Calculated properties

Within RPBE + harmonic transition-state theory on rescaled r2SCAN geometries and vibrations, migration of the O interstitial in Ta2N [P-31m] (direction of minimum diffusion coefficient: [001]) (remark: not checked against measurements) is found to have a log10 of the diffusion coefficient in m²/s at 100 °C of -30.7, a log10 of the diffusion coefficient in m²/s at 400 °C of -19.8, a log10 of the diffusion coefficient in m²/s at 800 °C of -14.8, a diffusion activation energy Q (from the slope of the Arrhenius plot at 400 °C) of 1.80 eV and a log10 of the diffusion pre-exponential factor D_0 (m²/s) at 400 °C of -6.3.
Migration of the H interstitial in CuAl2 [I4/mcm] (slowest diffusion direction, in the (001) plane, tunneling neglected) was studied in RPBE + harmonic transition-state theory on rescaled r2SCAN geometries and vibrations (remark: not checked against measurements; in at least one functional the barrier is too small to resolve; rough, as the barrier is comparable to kT), where its log10 of the diffusion coefficient in m²/s at 100 °C equals -12.6, its log10 of the diffusion coefficient in m²/s at 400 °C equals -9.8, its log10 of the diffusion coefficient in m²/s at 800 °C equals -8.6, its diffusion activation energy Q (from the slope of the Arrhenius plot at 400 °C) equals 0.46 eV and its log10 of the diffusion pre-exponential factor D_0 (m²/s) at 400 °C equals -6.4.
Migration of the C interstitial in TiSi2 [Fddd] (a < b < c, along [100], the fastest diffusion direction) was studied in r2SCAN+rVV10 + harmonic transition-state theory on rescaled r2SCAN geometries and vibrations (remark: not checked against measurements; the barrier for three-dimensional diffusion is at rougher settings), where its log10 of the diffusion coefficient in m²/s at 100 °C equals -20.5, its log10 of the diffusion coefficient in m²/s at 400 °C equals -14.3, its log10 of the diffusion coefficient in m²/s at 800 °C equals -11.4, its diffusion activation energy Q (from the slope of the Arrhenius plot at 400 °C) equals 1.03 eV and its log10 of the diffusion pre-exponential factor D_0 (m²/s) at 400 °C equals -6.5.
Within PBEsol + harmonic transition-state theory on rescaled r2SCAN geometries and vibrations, migration of the O interstitial in AuAl2 [Fm-3m] (remark: not checked against measurements) is found to have a log10 of the diffusion coefficient in m²/s at 100 °C of -9.2, a log10 of the diffusion coefficient in m²/s at 400 °C of -8.3, a log10 of the diffusion coefficient in m²/s at 800 °C of -7.9, a diffusion activation energy Q (from the slope of the Arrhenius plot at 400 °C) of 0.15 eV and a log10 of the diffusion pre-exponential factor D_0 (m²/s) at 400 °C of -7.2.
B migration by the interstitial mechanism in TaN [P-6m2] (at rest B takes a site of N and pushes that atom out, in the fastest direction, within the (001) plane) was studied in PBEsol + harmonic transition-state theory on rescaled r2SCAN geometries and vibrations (remark: not checked against measurements; the path seems to pass a lower site, so the real barrier is higher; most of the impurity would be trapped at vacancies, so a measured diffusivity would be lower; reaching this path from the most stable site may cost more), where its log10 of the diffusion coefficient in m²/s at 100 °C equals -14.7, its log10 of the diffusion coefficient in m²/s at 400 °C equals -10.8, its log10 of the diffusion coefficient in m²/s at 800 °C equals -9.0, its diffusion activation energy Q (from the slope of the Arrhenius plot at 400 °C) equals 0.64 eV and its log10 of the diffusion pre-exponential factor D_0 (m²/s) at 400 °C equals -6.0.
Migration of the C interstitial in TiAl3 [I4/mmm] (direction of lowest diffusivity, approximately isotropic) was studied in r2SCAN+rVV10 + harmonic transition-state theory on rescaled r2SCAN geometries and vibrations (remark: not checked against measurements), where its log10 of the diffusion coefficient in m²/s at 100 °C equals -36.3, its log10 of the diffusion coefficient in m²/s at 400 °C equals -22.3, its log10 of the diffusion coefficient in m²/s at 800 °C equals -16.0, its diffusion activation energy Q (from the slope of the Arrhenius plot at 400 °C) equals 2.31 eV and its log10 of the diffusion pre-exponential factor D_0 (m²/s) at 400 °C equals -5.0.
Within PBEsol + harmonic transition-state theory on rescaled r2SCAN geometries and vibrations, migration of the B interstitial in TiAl [P4/mmm] (direction of minimum diffusivity, lying in the (001) plane) (remark: not checked against measurements; run without spin, though r2SCAN would give the crystal moments) is found to have a log10 of the diffusion coefficient in m²/s at 100 °C of -34.5, a log10 of the diffusion coefficient in m²/s at 400 °C of -21.5, a log10 of the diffusion coefficient in m²/s at 800 °C of -15.5, a diffusion activation energy Q (from the slope of the Arrhenius plot at 400 °C) of 2.16 eV and a log10 of the diffusion pre-exponential factor D_0 (m²/s) at 400 °C of -5.4.
an additional H atom in a-Mo2C (mean of per-cell values, not corrected for tunneling) was studied in RPBE + harmonic transition-state theory on rescaled r2SCAN geometries and vibrations (remark: not checked against measurements; for H in metallic glasses such barriers are mostly above the measured ones; a learned potential made the glass; may be off by several orders of magnitude), where its log₁₀ D (D in m²/s) at 25 °C equals -19.4, its log₁₀ D (D in m²/s) at 100 °C equals -16.8 and its log₁₀ D (D in m²/s) at 400 °C equals -12.2.
Within r2SCAN+rVV10 + harmonic transition-state theory on rescaled r2SCAN geometries and vibrations, O migration by the interstitial mechanism in TiN [Fm-3m] (remark: not checked against measurements; most of the impurity would be trapped at vacancies, so a measured diffusivity would be lower) is found to have a log10 of the diffusion coefficient in m²/s at 100 °C of -23.4, a log10 of the diffusion coefficient in m²/s at 400 °C of -15.6, a log10 of the diffusion coefficient in m²/s at 800 °C of -12.0, a diffusion activation energy Q (from the slope of the Arrhenius plot at 400 °C) of 1.30 eV and a log10 of the diffusion pre-exponential factor D_0 (m²/s) at 400 °C of -5.9.
Within PBEsol + harmonic transition-state theory on rescaled r2SCAN geometries and vibrations, an additional F atom in a-Ta2N (mean of per-cell values, not corrected for tunneling) (remark: not checked against measurements; a cell of the glass isn't fully settled; a most stable site has a host atom moved to another place, and a lower one may have been missed; for H in metallic glasses such barriers are mostly above the measured ones; a learned potential made the glass; may be off by several orders of magnitude) is found to have a log₁₀ D (D in m²/s) at 25 °C of -55.1, a log₁₀ D (D in m²/s) at 100 °C of -45.4 and a log₁₀ D (D in m²/s) at 400 °C of -28.2.
Migration of the O interstitial in Co [P63/mmc] (ferromagnetic, in the fastest direction, nearly isotropic) was studied in RPBE + harmonic transition-state theory (remark: this method missed its lab check on diffusivities), where its log10 of the diffusion coefficient in m²/s at 100 °C equals -17.9, its log10 of the diffusion coefficient in m²/s at 400 °C equals -12.7, its log10 of the diffusion coefficient in m²/s at 800 °C equals -10.3, its diffusion activation energy Q (from the slope of the Arrhenius plot at 400 °C) equals 0.86 eV and its log10 of the diffusion pre-exponential factor D_0 (m²/s) at 400 °C equals -6.3.
Within PBEsol + harmonic transition-state theory on rescaled r2SCAN geometries and vibrations, an additional F atom in a-Ti35Al15N50 (mean of per-cell values, not corrected for tunneling) (remark: not checked against measurements; the glass itself settled at a saddle, which makes this unsure; a most stable site has a host atom moved to another place, and a lower one may have been missed; for H in metallic glasses such barriers are mostly above the measured ones; a learned potential made the glass; may be off by several orders of magnitude) is found to have a log₁₀ D (D in m²/s) at 25 °C of -50.5, a log₁₀ D (D in m²/s) at 100 °C of -41.7 and a log₁₀ D (D in m²/s) at 400 °C of -26.1.
H migration by the interstitial mechanism in OsAl [Pm-3m] (no tunneling) was studied in r2SCAN + harmonic transition-state theory (remark: not checked against measurements), where its log10 of the diffusion coefficient in m²/s at 100 °C equals -9.5, its log10 of the diffusion coefficient in m²/s at 400 °C equals -8.2, its log10 of the diffusion coefficient in m²/s at 800 °C equals -7.6, its diffusion activation energy Q (from the slope of the Arrhenius plot at 400 °C) equals 0.22 eV and its log10 of the diffusion pre-exponential factor D_0 (m²/s) at 400 °C equals -6.5.
Migration of the C interstitial in Ni2Si [Pnma] (direction of minimum diffusion coefficient: [100]) was studied in RPBE + harmonic transition-state theory on rescaled r2SCAN geometries and vibrations (remark: not checked against measurements), where its log10 of the diffusion coefficient in m²/s at 100 °C equals -23.5, its log10 of the diffusion coefficient in m²/s at 400 °C equals -15.6, its log10 of the diffusion coefficient in m²/s at 800 °C equals -11.9, its diffusion activation energy Q (from the slope of the Arrhenius plot at 400 °C) equals 1.32 eV and its log10 of the diffusion pre-exponential factor D_0 (m²/s) at 400 °C equals -5.8.
Migration of the C interstitial in Ta [Im-3m] was studied in PBEsol + harmonic transition-state theory on rescaled r2SCAN geometries and vibrations (remark: the same calculation in r2SCAN missed its lab check on diffusivities), where its log10 of the diffusion coefficient in m²/s at 100 °C equals -27.5, its log10 of the diffusion coefficient in m²/s at 400 °C equals -18.2, its log10 of the diffusion coefficient in m²/s at 800 °C equals -13.8, its diffusion activation energy Q (from the slope of the Arrhenius plot at 400 °C) equals 1.55 eV and its log10 of the diffusion pre-exponential factor D_0 (m²/s) at 400 °C equals -6.5.
Within PBEsol + harmonic transition-state theory on rescaled r2SCAN geometries and vibrations, migration of the Br interstitial in Rh [Fm-3m] (remark: not checked against measurements; the small cell strains the interstitial, raising its energy; the small cell strains the saddle, raising its energy; most of the impurity would be trapped at vacancies, so a measured diffusivity would be lower) is found to have a log10 of the diffusion coefficient in m²/s at 100 °C of -25.0, a log10 of the diffusion coefficient in m²/s at 400 °C of -16.4, a log10 of the diffusion coefficient in m²/s at 800 °C of -12.4, a diffusion activation energy Q (from the slope of the Arrhenius plot at 400 °C) of 1.43 eV and a log10 of the diffusion pre-exponential factor D_0 (m²/s) at 400 °C of -5.7.
Within PBEsol + harmonic transition-state theory on rescaled r2SCAN geometries and vibrations, Cl migration by the interstitial mechanism in RuAl [Pm-3m] (remark: not checked against measurements; the small cell strains the saddle, raising its energy; most of the impurity would be trapped at vacancies, so a measured diffusivity would be lower) is found to have a log10 of the diffusion coefficient in m²/s at 100 °C of -25.2, a log10 of the diffusion coefficient in m²/s at 400 °C of -16.7, a log10 of the diffusion coefficient in m²/s at 800 °C of -12.8, a diffusion activation energy Q (from the slope of the Arrhenius plot at 400 °C) of 1.40 eV and a log10 of the diffusion pre-exponential factor D_0 (m²/s) at 400 °C of -6.3.
Within RPBE + harmonic transition-state theory on rescaled r2SCAN geometries and vibrations, migration of the P interstitial in Al3Sc [Pm-3m] (remark: not checked against measurements; most of the impurity would be trapped at vacancies, so a measured diffusivity would be lower) is found to have a log10 of the diffusion coefficient in m²/s at 100 °C of -27.6, a log10 of the diffusion coefficient in m²/s at 400 °C of -18.2, a log10 of the diffusion coefficient in m²/s at 800 °C of -13.9, a diffusion activation energy Q (from the slope of the Arrhenius plot at 400 °C) of 1.55 eV and a log10 of the diffusion pre-exponential factor D_0 (m²/s) at 400 °C of -6.6.
F migration by the interstitial mechanism in TaC [Fm-3m] (at rest F takes a site of C and pushes that atom out) was studied in RPBE + harmonic transition-state theory on rescaled r2SCAN geometries and vibrations (remark: not checked against measurements; one saddle of the network is mostly a move of host atoms, with an assumed prefactor; most of the impurity would be trapped at vacancies, so a measured diffusivity would be lower), where its log10 of the diffusion coefficient in m²/s at 100 °C equals -24.6, its log10 of the diffusion coefficient in m²/s at 400 °C equals -17.2, its log10 of the diffusion coefficient in m²/s at 800 °C equals -13.8, its diffusion activation energy Q (from the slope of the Arrhenius plot at 400 °C) equals 1.22 eV and its log10 of the diffusion pre-exponential factor D_0 (m²/s) at 400 °C equals -8.1.
Migration of the S interstitial in CoAl [Pm-3m] was studied in r2SCAN + harmonic transition-state theory (remark: not checked against measurements; run without spin, though r2SCAN would give the crystal moments; the small cell strains the interstitial, raising its energy; the small cell strains the saddle, raising its energy; most of the impurity would be trapped at vacancies, so a measured diffusivity would be lower), where its log10 of the diffusion coefficient in m²/s at 100 °C equals -14.7, its log10 of the diffusion coefficient in m²/s at 400 °C equals -11.2, its log10 of the diffusion coefficient in m²/s at 800 °C equals -9.6, its diffusion activation energy Q (from the slope of the Arrhenius plot at 400 °C) equals 0.58 eV and its log10 of the diffusion pre-exponential factor D_0 (m²/s) at 400 °C equals -6.9.
Migration of the O interstitial in Ru [P63/mmc] (direction of minimum diffusivity, lying in the (001) plane) was studied in PBEsol + harmonic transition-state theory on rescaled r2SCAN geometries and vibrations (remark: the same calculation in r2SCAN missed its lab check on diffusivities; reaching this path from the most stable site may cost more), where its log10 of the diffusion coefficient in m²/s at 100 °C equals -24.9, its log10 of the diffusion coefficient in m²/s at 400 °C equals -16.6, its log10 of the diffusion coefficient in m²/s at 800 °C equals -12.7, its diffusion activation energy Q (from the slope of the Arrhenius plot at 400 °C) equals 1.39 eV and its log10 of the diffusion pre-exponential factor D_0 (m²/s) at 400 °C equals -6.2.
Within PBEsol + harmonic transition-state theory on rescaled r2SCAN geometries and vibrations, N migration by the interstitial mechanism in Zr [P63/mmc] (in the fastest direction, nearly isotropic) (remark: the same calculation in r2SCAN missed its lab check on diffusivities) is found to have a log10 of the diffusion coefficient in m²/s at 100 °C of -39.2, a log10 of the diffusion coefficient in m²/s at 400 °C of -24.4, a log10 of the diffusion coefficient in m²/s at 800 °C of -17.5, a diffusion activation energy Q (from the slope of the Arrhenius plot at 400 °C) of 2.46 eV and a log10 of the diffusion pre-exponential factor D_0 (m²/s) at 400 °C of -6.0.
Migration of the He interstitial in Mo [Im-3m] was studied in r2SCAN+rVV10 + harmonic transition-state theory on rescaled r2SCAN geometries and vibrations (remark: not checked against measurements; rough, as the barrier is comparable to kT; most of the impurity would be trapped at vacancies, so a measured diffusivity would be lower), where its log10 of the diffusion coefficient in m²/s at 100 °C equals -8.3, its log10 of the diffusion coefficient in m²/s at 400 °C equals -7.8, its log10 of the diffusion coefficient in m²/s at 800 °C equals -7.5, its diffusion activation energy Q (from the slope of the Arrhenius plot at 400 °C) equals 0.08 eV and its log10 of the diffusion pre-exponential factor D_0 (m²/s) at 400 °C equals -7.2.
Migration of the H interstitial in IrO2 [P42/mnm] (slowest diffusion direction, in the (001) plane, tunneling neglected) was studied in PBEsol + harmonic transition-state theory on rescaled r2SCAN geometries and vibrations (remark: not checked against measurements), where its log10 of the diffusion coefficient in m²/s at 100 °C equals -28.9, its log10 of the diffusion coefficient in m²/s at 400 °C equals -18.7, its log10 of the diffusion coefficient in m²/s at 800 °C equals -14.0, its diffusion activation energy Q (from the slope of the Arrhenius plot at 400 °C) equals 1.70 eV and its log10 of the diffusion pre-exponential factor D_0 (m²/s) at 400 °C equals -6.0.
Migration of the H interstitial in Ti2AlN [P63/mmc] (slowest axis [001], without tunneling correction) was studied in r2SCAN + harmonic transition-state theory (remark: not checked against measurements), where its log10 of the diffusion coefficient in m²/s at 100 °C equals -46.5, its log10 of the diffusion coefficient in m²/s at 400 °C equals -28.0, its log10 of the diffusion coefficient in m²/s at 800 °C equals -19.5, its diffusion activation energy Q (from the slope of the Arrhenius plot at 400 °C) equals 3.06 eV and its log10 of the diffusion pre-exponential factor D_0 (m²/s) at 400 °C equals -5.1.
Within r2SCAN + harmonic transition-state theory, migration of the N interstitial in Ti [P63/mmc] (direction of minimum diffusivity, lying in the (001) plane) (remark: this method missed its lab check on diffusivities) is found to have a log10 of the diffusion coefficient in m²/s at 100 °C of -39.7, a log10 of the diffusion coefficient in m²/s at 400 °C of -24.6, a log10 of the diffusion coefficient in m²/s at 800 °C of -17.6, a diffusion activation energy Q (from the slope of the Arrhenius plot at 400 °C) of 2.50 eV and a log10 of the diffusion pre-exponential factor D_0 (m²/s) at 400 °C of -5.9.
Migration of the F interstitial in TaSi2 [P6222] (direction of lowest diffusivity, approximately isotropic) was studied in PBEsol + harmonic transition-state theory on rescaled r2SCAN geometries and vibrations (remark: not checked against measurements; most of the impurity would be trapped at vacancies, so a measured diffusivity would be lower), where its log10 of the diffusion coefficient in m²/s at 100 °C equals -13.3, its log10 of the diffusion coefficient in m²/s at 400 °C equals -10.4, its log10 of the diffusion coefficient in m²/s at 800 °C equals -9.2, its diffusion activation energy Q (from the slope of the Arrhenius plot at 400 °C) equals 0.45 eV and its log10 of the diffusion pre-exponential factor D_0 (m²/s) at 400 °C equals -7.0.
Within PBEsol + harmonic transition-state theory on rescaled r2SCAN geometries and vibrations, migration of the H interstitial in Ti2N [P42/mnm] (slowest diffusion direction, in the (001) plane, tunneling neglected) (remark: not checked against measurements; rough, as the barrier is comparable to kT) is found to have a log10 of the diffusion coefficient in m²/s at 100 °C of -20.3, a log10 of the diffusion coefficient in m²/s at 400 °C of -14.2, a log10 of the diffusion coefficient in m²/s at 800 °C of -11.4, a diffusion activation energy Q (from the slope of the Arrhenius plot at 400 °C) of 1.01 eV and a log10 of the diffusion pre-exponential factor D_0 (m²/s) at 400 °C of -6.7.
Migration of the F interstitial in Al [Fm-3m] was studied in RPBE + harmonic transition-state theory on rescaled r2SCAN geometries and vibrations (remark: not checked against measurements; most of the impurity would be trapped at vacancies, so a measured diffusivity would be lower), where its log10 of the diffusion coefficient in m²/s at 100 °C equals -13.1, its log10 of the diffusion coefficient in m²/s at 400 °C equals -10.3, its log10 of the diffusion coefficient in m²/s at 800 °C equals -9.0, its diffusion activation energy Q (from the slope of the Arrhenius plot at 400 °C) equals 0.47 eV and its log10 of the diffusion pre-exponential factor D_0 (m²/s) at 400 °C equals -6.8.
Migration of the C interstitial in CoSi [P213] was studied in r2SCAN + harmonic transition-state theory (remark: not checked against measurements; most of the impurity would be trapped at vacancies, so a measured diffusivity would be lower), where its log10 of the diffusion coefficient in m²/s at 100 °C equals -14.9, its log10 of the diffusion coefficient in m²/s at 400 °C equals -11.2, its log10 of the diffusion coefficient in m²/s at 800 °C equals -9.5, its diffusion activation energy Q (from the slope of the Arrhenius plot at 400 °C) equals 0.61 eV and its log10 of the diffusion pre-exponential factor D_0 (m²/s) at 400 °C equals -6.6.
Migration of the H interstitial in Ti2CN [I41/amd] (tunneling neglected, along the fastest direction [001]) was studied in PBEsol + harmonic transition-state theory on rescaled r2SCAN geometries and vibrations (remark: not checked against measurements; most of the impurity would be trapped at vacancies, so a measured diffusivity would be lower), where its log10 of the diffusion coefficient in m²/s at 100 °C equals -11.6, its log10 of the diffusion coefficient in m²/s at 400 °C equals -9.3, its log10 of the diffusion coefficient in m²/s at 800 °C equals -8.2, its diffusion activation energy Q (from the slope of the Arrhenius plot at 400 °C) equals 0.38 eV and its log10 of the diffusion pre-exponential factor D_0 (m²/s) at 400 °C equals -6.4.
Within r2SCAN+rVV10 + harmonic transition-state theory on rescaled r2SCAN geometries and vibrations, migration of the Cl interstitial in Pd [Fm-3m] (remark: not checked against measurements; run without spin, though r2SCAN would give the crystal moments; most of the impurity would be trapped at vacancies, so a measured diffusivity would be lower) is found to have a log10 of the diffusion coefficient in m²/s at 100 °C of -11.8, a log10 of the diffusion coefficient in m²/s at 400 °C of -9.3, a log10 of the diffusion coefficient in m²/s at 800 °C of -8.2, a diffusion activation energy Q (from the slope of the Arrhenius plot at 400 °C) of 0.41 eV and a log10 of the diffusion pre-exponential factor D_0 (m²/s) at 400 °C of -6.3.